Crystal	Space group	System	Functional	Result
AgZnGaSe3	Cm, #8	-	r²SCAN	electronic contribution to the dielectric constant from r2SCAN 7.51
CuAuS	Pbcm, #57	-	r²SCAN	net magnetization 0.00 μ_B/atom
MgSb4Te7	P-3m1, #164	-	HSE06+D3	calculated minimum direct band gap 0.36 eV; density ρ 6.59 g cm⁻³; decomposition energy ΔE_d (compound minus competing phases) 8 meV/atom
Ba6CeO8	Fm-3m, #225	-	HSE	κ_lat (a axis, 300 K, HSE06 BTE) 1.60 W/m-K; bb component of the lattice thermal conductivity tensor at 300 K (BTE with HSE06 force constants) 1.60 W/m-K; κ_L along c at 300 K (HSE06, phonon BTE) 1.60 W/m-K; phonon mean free path at 50% cumulative lattice thermal conductivity at 300 K (BTE, HSE06) 5.1 nm; direction-averaged LTC in the isotopically pure limit at 300 K (phonon BTE at the HSE06 level) 1.60 W/m-K; four-phonon scattering rate normalized to the total rate for heat-carrying phonons at 300 K (BTE at the HSE06 level) 16.3 %
Fe2Co3Al	P-3m1, #164	-	r²SCAN	net magnetization 1.67 μ_B/atom
Hg2ZnTe3	Cc, #9	-	r2SCAN+rVV10	κ_ph,a (300 K, r2SCAN BTE) 0.66 W/m-K; lattice thermal cond. κ_latt ∥ b (T = 300 K, r2SCAN, Boltzmann eq.) 0.51 W/m-K; c-axis lattice thermal conductivity at 300 K from the Boltzmann transport equation with r2SCAN 0.64 W/m-K; thermal-conductivity-weighted median phonon mean free path at 300 K from r2SCAN BTE calculations 33.9 nm; r2SCAN-BTE orientationally averaged lattice thermal conductivity at 300 K in the isotopically pure limit 0.61 W/m-K; four-phonon contribution to the total scattering rate of heat-carrying phonons at 300 K (BTE, r2SCAN) 34.1 %
ScFe2Si2	Pbcm, #57	j: 0.4, double counting: fixed, bands: r2scan, kelvin: 600	r2SCAN+DMFT at 600 K with J = 0.4 eV and a fixed double counting	sensitivity of the electrical resistivity to a factor-of-ten decrease in the assumed scattering rate 31 %; κ_e(600 K) from paramagnetic DMFT 2.4 W/m-K
MgGa5	P-62m, #189	-	r²SCAN	cell volume per atom 18.2 Å^3/atom